Computed values

At the PBE level, 6H-barium metatitanate (-1% axial strain in the [1-100] direction) shows an a of 5.724 Å, a unit-cell parameter c of 14.08 Å, a mass density of 5.781 g/cm3, a ⟨d<sub>NN</sub>⟩ of 2.147 Å, a shortest Ti nearest-neighbour distance of 1.959 Å and a first-shell Ti bond distance (max.) of 2.011 Å. Experiment gives unstrained BaTiO3 (hexagonal, P63/mmc) a = 5.735, c = 14.05 Å and a density of 5.806 g/cm³. According to r2SCAN+rVV10, Pb<sub>7</sub>Bi<sub>4</sub>Se<sub>13</sub> [C2/m, No. 12] (+0.5% axial strain in the [100] direction) has an electron effective mass of 0.16 m_0. At the PBEsol level, Ga2AlInAsBi3 [Cm] (+2% uniaxial strain along [010]) (remark: doubtful) shows a density of states within about 0.2 eV of the Fermi energy of 0.072 states/eV per atom. At the LDA level, ordered In<sub>0.5</sub>Sc<sub>0.5</sub>N [P3m1, No. 156] (lattice parameters set to InAlN<sub>2</sub> values) shows an electron effective mass of 0.28 m_0.